With DFT-LDA, we obtain for Pb₃SSe₂ [P3̄m1] an atomic volume of 26.1 Å³ per atom.